Simulation summary

## chalcopyrite-type ZGP
a calculation of effective masses (r2SCAN on HSE06's structure, without spin-orbit coupling) results
mh* along the lightest direction: 0.35 m_0
effective hole mass mh* along the direction of largest mass: 0.42 m_0
splitting between the top two valence bands at the VBM: 0.10 eV
minimum energy separation to the next conduction band for states near the CBM: 0.00 eV
minimum splitting between the top two valence bands near the VBM: 0.04 eV
larger of mean me* and mean mh* at the r²SCAN level: 0.40 m_0
expt.: hole mass 0.5 m_e (260 to 430 K, transport)

## WCdBa2O6 (R3, rhombohedral)
a calculation of effective masses (r2SCAN on HSE06's structure, without spin-orbit coupling) results
mh* along the lightest direction: 5.69 m_0
effective hole mass mh* along the direction of largest mass: 7.27 m_0
splitting between the top two valence bands at the VBM: 0.21 eV
minimum energy separation to the next conduction band for states near the CBM: 0.90 eV
minimum splitting between the top two valence bands near the VBM: 0.00 eV

## GaSr2SbO6 (I4/m, tetragonal)
a calculation of effective masses (r2SCAN on HSE06's structure, without spin-orbit coupling) results
mh* along the lightest direction: 1.05 m_0
effective hole mass mh* along the direction of largest mass: 2.62 m_0
splitting between the top two valence bands at the VBM: 0.00 eV
smallest r²SCAN direct gap between the first and second conduction bands near the band edge: 3.83 eV
minimum splitting between the top two valence bands near the VBM: 0.00 eV

## Cd4AsSe2Cl (Pmn2_1, orthorhombic)
r2SCAN meta-GGA results
mh* along the lightest direction: 0.86 m_0
effective hole mass mh* along the direction of largest mass: 9.60 m_0
DOS effective mass md* for holes: 2.67 m_0
splitting between the top two valence bands at the VBM: 0.18 eV
minimum splitting between the top two valence bands near the VBM: 0.00 eV
depth of the highest opposite-spin valence state below the valence band maximum: 0.00 eV

## SnMgGeO5 (C2/c, monoclinic)
r2SCAN meta-GGA results
mh* along the lightest direction: 2.06 m_0
effective hole mass mh* along the direction of largest mass: 21.76 m_0
DOS effective mass md* for holes: 8.42 m_0
splitting between the top two valence bands at the VBM: 0.50 eV
minimum splitting between the top two valence bands near the VBM: 0.13 eV
depth of the highest opposite-spin valence state below the valence band maximum: 0.00 eV

## ordered W0.5Mo0.5Te2 (P-6m2, hexagonal)
a calculation of effective masses (r2SCAN on HSE06+D3's structure, without spin-orbit coupling) results
mh* along the lightest direction: 1.05 m_0
effective hole mass mh* along the direction of largest mass: 3.16 m_0
splitting between the top two valence bands at the VBM: 0.34 eV
minimum energy separation to the next conduction band for states near the CBM: 0.55 eV
minimum splitting between the top two valence bands near the VBM: 0.01 eV

## SnHfTe4 (Cmc2_1, orthorhombic)
a calculation of effective masses (r2SCAN on HSE06+D3's structure, without spin-orbit coupling) results
mh* along the lightest direction: 0.25 m_0
effective hole mass mh* along the direction of largest mass: 0.74 m_0
splitting between the top two valence bands at the VBM: 0.61 eV
minimum energy separation to the next conduction band for states near the CBM: 0.00 eV
minimum splitting between the top two valence bands near the VBM: 0.46 eV

## LiAlSi (F-43m)
a calculation of effective masses (r2SCAN on HSE06's structure, without spin-orbit coupling) results
mh* along the lightest direction: 0.25 m_0
effective hole mass mh* along the direction of largest mass: 0.25 m_0
splitting between the top two valence bands at the VBM: 0.00 eV
minimum energy separation to the next conduction band for states near the CBM: 0.81 eV
minimum splitting between the top two valence bands near the VBM: 0.00 eV
splitting between the spin-up and spin-down conduction band minima: 0.00 eV

## ZnAlAsSe (Pmm2)
a calculation of effective masses (r2SCAN on HSE06's structure, without spin-orbit coupling) results
mh* along the lightest direction: 0.16 m_0
effective hole mass mh* along the direction of largest mass: 5.15 m_0
splitting between the top two valence bands at the VBM: 0.42 eV
minimum energy separation to the next conduction band for states near the CBM: 0.77 eV
minimum splitting between the top two valence bands near the VBM: 0.34 eV
larger of mean me* and mean mh* at the r²SCAN level: 0.41 m_0

## orthorhombic digallium triselenide
a calculation of effective masses (r2SCAN on HSE06's structure, without spin-orbit coupling) results
mh* along the lightest direction: 0.36 m_0
effective hole mass mh* along the direction of largest mass: 3.82 m_0
splitting between the top two valence bands at the VBM: 1.91 eV
minimum energy separation to the next conduction band for states near the CBM: 1.29 eV
minimum splitting between the top two valence bands near the VBM: 1.11 eV
larger of mean me* and mean mh* at the r²SCAN level: 0.88 m_0

## palladium(II) oxychloride (Pd2OCl2) (I4_1/amd, tetragonal)
a calculation of effective masses (r2SCAN on HSE06's structure, without spin-orbit coupling) results
mh* along the lightest direction: 1.52 m_0
effective hole mass mh* along the direction of largest mass: 2.05 m_0
splitting between the top two valence bands at the VBM: 0.00 eV
minimum energy separation to the next conduction band for states near the CBM: 0.53 eV
minimum splitting between the top two valence bands near the VBM: 0.00 eV
larger of mean me* and mean mh* at the r²SCAN level: 1.84 m_0

## rock-salt MgSe (Fm-3m)
a calculation of effective masses (r2SCAN on HSE06's structure, without spin-orbit coupling) results
mh* along the lightest direction: 0.83 m_0
effective hole mass mh* along the direction of largest mass: 0.83 m_0
splitting between the top two valence bands at the VBM: 0.00 eV
minimum energy separation to the next conduction band for states near the CBM: 2.01 eV
minimum splitting between the top two valence bands near the VBM: 0.00 eV

## AgLuS2 (I4_1/amd, tetragonal)
a calculation of effective masses (r2SCAN on HSE06's structure, without spin-orbit coupling) results
mh* along the lightest direction: 0.46 m_0
effective hole mass mh* along the direction of largest mass: 2.55 m_0
splitting between the top two valence bands at the VBM: 0.00 eV
minimum energy separation to the next conduction band for states near the CBM: 0.51 eV
minimum splitting between the top two valence bands near the VBM: 0.00 eV

## ThPb2O4 (P-3m1, trigonal)
a calculation of effective masses (r2SCAN on HSE06's structure, without spin-orbit coupling) results
mh* along the lightest direction: 1.93 m_0
effective hole mass mh* along the direction of largest mass: 5.01 m_0
splitting between the top two valence bands at the VBM: 0.39 eV
minimum energy separation to the next conduction band for states near the CBM: 0.55 eV
minimum splitting between the top two valence bands near the VBM: 0.00 eV

## barium monoxide (BaO) (P4/nmm, tetragonal)
a calculation of effective masses (r2SCAN on HSE06's structure, without spin-orbit coupling) results
mh* along the lightest direction: 1.537 m_0
effective hole mass mh* along the direction of largest mass: 3.606 m_0
splitting between the top two valence bands at the VBM: 0.67 eV

## HfLi8O6 (R-3, rhombohedral)
a calculation of effective masses (r2SCAN on HSE06's structure, without spin-orbit coupling) results
mh* along the lightest direction: 1.70 m_0
effective hole mass mh* along the direction of largest mass: 3.90 m_0
splitting between the top two valence bands at the VBM: 0.05 eV
minimum energy separation to the next conduction band for states near the CBM: 0.14 eV
minimum splitting between the top two valence bands near the VBM: 0.00 eV

## thortveitite-type scandium pyrogermanate
a calculation of effective masses (r2SCAN on HSE06's structure, without spin-orbit coupling) results
mh* along the lightest direction: 4.48 m_0
effective hole mass mh* along the direction of largest mass: 10.88 m_0
splitting between the top two valence bands at the VBM: 0.28 eV
minimum energy separation to the next conduction band for states near the CBM: 0.27 eV
minimum splitting between the top two valence bands near the VBM: 0.08 eV

## W3MoSe4S4 (P-6m2)
r2SCAN+D4 results
mh* along the lightest direction: 0.71 m_0
effective hole mass mh* along the direction of largest mass: 2.38 m_0
splitting between the top two valence bands at the VBM: 0.22 eV
avg. intralayer hole eff. mass: 0.71 m_0

## Ga3TlO6 (Cm, monoclinic)
a calculation of effective masses (r2SCAN on HSE06's structure, without spin-orbit coupling) results
mh* along the lightest direction: 1.97 m_0
effective hole mass mh* along the direction of largest mass: 8.09 m_0
splitting between the top two valence bands at the VBM: 0.23 eV
minimum energy separation to the next conduction band for states near the CBM: 3.60 eV
minimum splitting between the top two valence bands near the VBM: 0.00 eV

## GaSiSe (R-3m, rhombohedral)
a calculation of effective masses (r2SCAN on HSE06+D3's structure, without spin-orbit coupling) results
mh* along the lightest direction: 0.11 m_0
effective hole mass mh* along the direction of largest mass: 1.04 m_0
splitting between the top two valence bands at the VBM: 0.68 eV
minimum energy separation to the next conduction band for states near the CBM: 0.26 eV
minimum splitting between the top two valence bands near the VBM: 0.58 eV

## NbBa2TlO6 (Fm-3m, cubic)
a calculation of effective masses (r2SCAN on HSE06's structure, without spin-orbit coupling) results
mh* along the lightest direction: 0.75 m_0
effective hole mass mh* along the direction of largest mass: 0.75 m_0
splitting between the top two valence bands at the VBM: 0.00 eV
minimum energy separation to the next conduction band for states near the CBM: 1.19 eV
minimum splitting between the top two valence bands near the VBM: 0.00 eV

## chalcopyrite CuGaSe2 (I-42d)
a calculation of effective masses (r2SCAN on HSE06's structure, without spin-orbit coupling) results
mh* along the lightest direction: 0.48 m_0
effective hole mass mh* along the direction of largest mass: 0.80 m_0
splitting between the top two valence bands at the VBM: 0.12 eV
minimum energy separation to the next conduction band for states near the CBM: 1.55 eV
minimum splitting between the top two valence bands near the VBM: 0.04 eV
splitting between the spin-up and spin-down conduction band minima: 0.00 eV
expt.: hole mass 1.2 m_e

## Cd2SiO4 (I-42m)
a calculation of effective masses (r2SCAN on HSE06's structure, without spin-orbit coupling) results
mh* along the lightest direction: 1.97 m_0
effective hole mass mh* along the direction of largest mass: 2.72 m_0
splitting between the top two valence bands at the VBM: 0.51 eV
minimum energy separation to the next conduction band for states near the CBM: 5.00 eV
minimum splitting between the top two valence bands near the VBM: 0.20 eV

## W2CuYO8 (P2/c, monoclinic)
a calculation of effective masses (r2SCAN on HSE06's structure, without spin-orbit coupling) results
mh* along the lightest direction: 2.95 m_0
effective hole mass mh* along the direction of largest mass: 9.06 m_0
splitting between the top two valence bands at the VBM: 0.29 eV
minimum energy separation to the next conduction band for states near the CBM: 0.05 eV
minimum splitting between the top two valence bands near the VBM: 0.06 eV
splitting between the spin-up and spin-down conduction band minima: 0.00 eV

## scheelite-type yttrium arsenate
a calculation of effective masses (r2SCAN on HSE06's structure, without spin-orbit coupling) results
mh* along the lightest direction: 2.96 m_0
effective hole mass mh* along the direction of largest mass: 8.01 m_0
splitting between the top two valence bands at the VBM: 0.00 eV
minimum energy separation to the next conduction band for states near the CBM: 1.23 eV
minimum splitting between the top two valence bands near the VBM: 0.00 eV

## AlGaCaO4 (Imma, orthorhombic)
a calculation of effective masses (r2SCAN on HSE06's structure, without spin-orbit coupling) results
mh* along the lightest direction: 4.49 m_0
effective hole mass mh* along the direction of largest mass: 5.71 m_0
splitting between the top two valence bands at the VBM: 0.13 eV
minimum energy separation to the next conduction band for states near the CBM: 2.30 eV
minimum splitting between the top two valence bands near the VBM: 0.00 eV

## InZnPS (P-42_1m, tetragonal)
a calculation of effective masses (r2SCAN on HSE06's structure, without spin-orbit coupling) results
mh* along the lightest direction: 0.40 m_0
effective hole mass mh* along the direction of largest mass: 1.36 m_0
splitting between the top two valence bands at the VBM: 0.00 eV
minimum energy separation to the next conduction band for states near the CBM: 1.01 eV
minimum splitting between the top two valence bands near the VBM: 0.00 eV
larger of mean me* and mean mh* at the r²SCAN level: 0.52 m_0

## Hf2N2Se (P63/mmc)
a calculation of effective masses (r2SCAN on HSE06's structure, without spin-orbit coupling) results
mh* along the lightest direction: 0.30 m_0
effective hole mass mh* along the direction of largest mass: 0.63 m_0
splitting between the top two valence bands at the VBM: 0.22 eV
minimum energy separation to the next conduction band for states near the CBM: 0.43 eV
minimum splitting between the top two valence bands near the VBM: 0.14 eV
larger of mean me* and mean mh* at the r²SCAN level: 0.46 m_0

## spinel magnesium orthogermanate
a calculation of effective masses (r2SCAN on HSE06's structure, without spin-orbit coupling) results
mh* along the lightest direction: 2.55 m_0
effective hole mass mh* along the direction of largest mass: 2.55 m_0
splitting between the top two valence bands at the VBM: 0.00 eV
minimum energy separation to the next conduction band for states near the CBM: 1.47 eV
minimum splitting between the top two valence bands near the VBM: 0.00 eV
splitting between the spin-up and spin-down conduction band minima: 0.00 eV

## YInS2 (P-3m1)
r2SCAN meta-GGA results
mh* along the lightest direction: 0.19 m_0
effective hole mass mh* along the direction of largest mass: 0.63 m_0
splitting between the top two valence bands at the VBM: 1.39 eV
minimum energy separation to the next conduction band for states near the CBM: 1.52 eV
r2SCAN minimum direct VB1–VB2 splitting near the VBM: 1.29 eV

## Na3BN2 (I4/mmm)
a calculation of effective masses (r2SCAN on HSE06's structure, without spin-orbit coupling) results
mh* along the lightest direction: 2.23 m_0
effective hole mass mh* along the direction of largest mass: 6.35 m_0
splitting between the top two valence bands at the VBM: 0.77 eV
smallest r²SCAN direct gap between the first and second conduction bands near the band edge: 3.14 eV
minimum splitting between the top two valence bands near the VBM: 0.00 eV

## Mo2WTe6 (P-6m2, hexagonal)
a calculation of effective masses (r2SCAN on HSE06+D3's structure, without spin-orbit coupling) results
mh* along the lightest direction: 0.51 m_0
splitting between the top two valence bands at the VBM: 0.13 eV
minimum energy separation to the next conduction band for states near the CBM: 0.09 eV
minimum splitting between the top two valence bands near the VBM: 0.09 eV